Simulation summary

## Si2GeSn [P3m1], +3% biaxial strain in the (0001) plane, other dimensions held
PET-OMAD-S (machine-learned potential) results
lowest ω_opt(Γ) (< 0 if imaginary): 64.42 1/cm

## PbH2 [P42/mnm], at 16 GPa
DFT-PBEsol results
lowest ω_opt(Γ) (< 0 if imaginary): -459.0 1/cm

## Be3ZnO4 [Amm2], +2.25% uniaxial strain along [010]
MACE-MPA-0 (machine-learned potential) results
lowest ω_opt(Γ) (< 0 if imaginary): 112.2 1/cm

## Ti₂NbMoS₈ [C2/m]
GFN1-xTB (tight binding) results
lowest ω_opt(Γ) (< 0 if imaginary): -85.75 1/cm

## Cu2ZnGeTe4 [I-42m], -1.5% uniaxial strain along [001]
DFT-r2SCAN results
lowest ω_opt(Γ) (< 0 if imaginary): 54.76 1/cm

## TaNbN₂ [Pmma]
DFT-PBEsol results
lowest ω_opt(Γ) (< 0 if imaginary): 135.6 1/cm

## AgLiCl₂ [R3̄m]
PET-OMat-S (machine-learned potential) results
lowest ω_opt(Γ) (< 0 if imaginary): 60.97 1/cm

## TiLuSc₂O₆ [R32]
MACE-MPA-0 (machine-learned potential) results
lowest ω_opt(Γ) (< 0 if imaginary): -228.0 1/cm

## Tl2SnCl6 [Fm-3m], at 1 GPa
CHGNet 0.3.0 (machine-learned potential) results
lowest ω_opt(Γ) (< 0 if imaginary): -42.19 1/cm

## HfSiC2 [P63mc]
SevenNet-l3i5+D3(BJ) (machine-learned potential) results
lowest ω_opt(Γ) (< 0 if imaginary): 42.82 1/cm

## CuBi [P6₃/mmc]
DFT-PBEsol results
lowest ω_opt(Γ) (< 0 if imaginary): 63.13 1/cm

## Mg₂ZnO₃ [P3̄m1], (112̄0) biaxial strain, ε = +0.5%
DFT-PBEsol results
lowest ω_opt(Γ) (< 0 if imaginary): 137.0 1/cm
⟨ε_∞⟩: 3.733

## HfTaC2 [P4/mmm]
DFT-PBEsol results
lowest ω_opt(Γ) (< 0 if imaginary): 163.3 1/cm

## PtAu [P4/mmm], (110) biaxial strain, ε = +1%
PET-OMAD-S (machine-learned potential) results
lowest ω_opt(Γ) (< 0 if imaginary): 96.93 1/cm

## InNiAu2Sn2 [Immm]
DFT-PBEsol results
lowest ω_opt(Γ) (< 0 if imaginary): 43.29 1/cm

## GaSb [I-4m2], -1.5% uniaxial strain along [110]
RPBE results
lowest ω_opt(Γ) (< 0 if imaginary): 44.24 1/cm

## Mg₂CdZnTe₄ [Pm]
DFT-PBE results
lowest ω_opt(Γ) (< 0 if imaginary): 33.00 1/cm
⟨ε_∞⟩: 6.888

## PtS [P4₂/mmc], (001) in-plane biaxial strain of +1.5%, no out-of-plane cell relaxation
DFT-r2SCAN results
lowest ω_opt(Γ) (< 0 if imaginary): 106.3 1/cm

## ScAlO₃ [R3c], P = 2 GPa
rigid-ion Morse (force field) results
lowest ω_opt(Γ) (< 0 if imaginary): 225.1 1/cm

## Th₅Sb₃ [P6₃/mcm]
DFT-PBEsol results
lowest ω_opt(Γ) (< 0 if imaginary): 36.47 1/cm

## MnWC₂ [Amm2]
PET-OMat-S (machine-learned potential) results
lowest ω_opt(Γ) (< 0 if imaginary): -80.56 1/cm

## B2 ScRu [Pm-3m], +3% uniaxial strain along [110]
DFT-PBEsol results
lowest ω_opt(Γ) (< 0 if imaginary): 207.9 1/cm

## CuCo₂Ni [I4/mmm]
SevenNet-l3i5 (machine-learned potential) results
lowest ω_opt(Γ) (< 0 if imaginary): 185.6 1/cm

## CsCl-type CuZr, (111) biaxial strain, ε = +1.5%
PET-OMat-S (machine-learned potential) results
lowest ω_opt(Γ) (< 0 if imaginary): 144.0 1/cm

## zinc-blende GaP [F4̄3m], [110] axis strained uniaxially by -1%
DFT (LDA) results
lowest ω_opt(Γ) (< 0 if imaginary): 369.1 1/cm

## 1T-TiSe₂, (0001) biaxial strain, ε = -0.8%
PBE+D3(BJ) results
lowest ω_opt(Γ) (< 0 if imaginary): 140.5 1/cm

## TlPbI3 [Pm-3m], at 6 GPa
rVV10 results
lowest ω_opt(Γ) (< 0 if imaginary): -53.14 1/cm

## HgZnSeTe [Pmm2]
DFT-PBEsol results
lowest ω_opt(Γ) (< 0 if imaginary): 27.22 1/cm

## In₃GaP₃Bi [Pmm2]
PET-MAD-S 1.6 (machine-learned potential) results
lowest ω_opt(Γ) (< 0 if imaginary): 41.55 1/cm

## Hf₅C₂N₃ [C2/m]
MACE-MPA-0 (machine-learned potential) results
lowest ω_opt(Γ) (< 0 if imaginary): 107.3 1/cm

## AgCuAl [P3m1], P = 6 GPa
EAM (force field) results
lowest ω_opt(Γ) (< 0 if imaginary): 82.26 1/cm

## gamma′-Ni₃Al
EAM (force field) results
lowest ω_opt(Γ) (< 0 if imaginary): 176.8 1/cm